Simulation summary

Task: estimate the r2SCAN result for Re solute in RuSi [Pm-3m] (rich limits set by the pure elements or spontaneous vacancies, ignoring other compounds) (remark: not checked against measurements).
Answer: equilibrium interstitial diffusion activation energy Q in the Ru-rich limit, measured from its lowest-energy site 9.55 eV and equilibrium interstitial diffusion activation energy Q in the Si-rich limit, measured from its lowest-energy site 9.82 eV

Task: estimate the r2SCAN result for Ti solute in RhSi [Pnma] (rich limits set by the pure elements or spontaneous vacancies, ignoring other compounds) (remark: not checked against measurements).
Answer: equilibrium interstitial diffusion activation energy Q in the Rh-rich limit, measured from its lowest-energy site 3.76 eV and equilibrium interstitial diffusion activation energy Q in the Si-rich limit, measured from its lowest-energy site 3.68 eV

Task: estimate the r2SCAN result for dissolved La in WN [Pm-3m] (rich limits set by the pure elements or spontaneous vacancies, ignoring other compounds) (remark: not checked against measurements; a lower resting form isn't counted; this route is in doubt).
Answer: equilibrium interstitial diffusion activation energy Q in the W-rich limit, measured from its lowest-energy site 5.78 eV and equilibrium interstitial diffusion activation energy Q in the N-rich limit, measured from its lowest-energy site 6.27 eV

Task: estimate the r2SCAN result for Sb solute in Pd₂Si [P-62m] (rich limits set by the pure elements or spontaneous vacancies, ignoring other compounds) (remark: not checked against measurements; a lower, disordered structure isn't counted; this route is in doubt).
Answer: equilibrium interstitial diffusion activation energy Q in the Pd-rich limit, measured from its lowest-energy site 5.57 eV and equilibrium interstitial diffusion activation energy Q in the Si-rich limit, measured from its lowest-energy site 3.49 eV

Task: estimate the PBEsol on r2SCAN geometries result for dissolved V in HfN [Fm-3m] (rich limits set by the pure elements or spontaneous vacancies, ignoring other compounds) (remark: not checked against measurements).
Answer: equilibrium interstitial diffusion activation energy Q in the Hf-rich limit, measured from its lowest-energy site 7.91 eV and equilibrium interstitial diffusion activation energy Q in the N-rich limit, measured from its lowest-energy site 9.81 eV

Task: estimate the optB86b-vdW on r2SCAN geometries result for Be solute in VN [P-6m2] (rich limits set by the pure elements or spontaneous vacancies, ignoring other compounds) (remark: not checked against measurements; a structure wasn't relaxed in its final electronic state).
Answer: equilibrium interstitial diffusion activation energy Q in the V-rich limit, measured from its lowest-energy site 4.92 eV and equilibrium interstitial diffusion activation energy Q in the N-rich limit, measured from its lowest-energy site 6.05 eV

Q: What does optB86b-vdW on r2SCAN geometries give for Ir solute in TiC [Fm-3m] (rich limits set by the pure elements or spontaneous vacancies, ignoring other compounds) (remark: not checked against measurements)?
A: The equilibrium interstitial diffusion activation energy Q in the Ti-rich limit, measured from its lowest-energy site is 6.64 eV and the equilibrium interstitial diffusion activation energy Q in the C-rich limit, measured from its lowest-energy site is 7.50 eV.

Task: estimate the RPBE on r2SCAN geometries result for Mg solute in TaN [P-62m] (rich limits set by the pure elements or spontaneous vacancies, ignoring other compounds) (remark: not checked against measurements; may not be converged with the cell's size; this route is in doubt).
Answer: equilibrium interstitial diffusion activation energy Q in the Ta-rich limit, measured from its lowest-energy site 9.83 eV and equilibrium interstitial diffusion activation energy Q in the N-rich limit, measured from its lowest-energy site 11.80 eV

Task: estimate the PBEsol on r2SCAN geometries result for Os solute in TiSi₂ [Cmcm] (rich limits set by the pure elements or spontaneous vacancies, ignoring other compounds) (remark: not checked against measurements).
Answer: equilibrium interstitial diffusion activation energy Q in the Ti-rich limit, measured from its lowest-energy site 5.43 eV and equilibrium interstitial diffusion activation energy Q in the Si-rich limit, measured from its lowest-energy site 4.42 eV

Q: What does PBEsol on r2SCAN geometries give for Ru solute in Ni₃Si [Pm-3m] (rich limits set by the pure elements or spontaneous vacancies, ignoring other compounds) (remark: not checked against measurements; this route is in doubt)?
A: The equilibrium interstitial diffusion activation energy Q in the Ni-rich limit, measured from its lowest-energy site is 4.66 eV and the equilibrium interstitial diffusion activation energy Q in the Si-rich limit, measured from its lowest-energy site is 5.36 eV.

Q: What does PBEsol on r2SCAN geometries give for dissolved Co in MoSi2 [I4/mmm] (rich limits set by the pure elements or spontaneous vacancies, ignoring other compounds) (remark: not checked against measurements; may not be converged with the cell's size; this route is in doubt)?
A: The equilibrium interstitial diffusion activation energy Q in the Mo-rich limit, measured from its lowest-energy site is 3.98 eV and the equilibrium interstitial diffusion activation energy Q in the Si-rich limit, measured from its lowest-energy site is 5.40 eV.

Task: estimate the optB86b-vdW on r2SCAN geometries result for Cd solute in Ni₂Si [Pnma] (rich limits set by the pure elements or spontaneous vacancies, ignoring other compounds) (remark: not checked against measurements; the whole cell distorts, so it may depend on the cell's size; this route is in doubt).
Answer: equilibrium interstitial diffusion activation energy Q in the Ni-rich limit, measured from its lowest-energy site 5.89 eV and equilibrium interstitial diffusion activation energy Q in the Si-rich limit, measured from its lowest-energy site 4.55 eV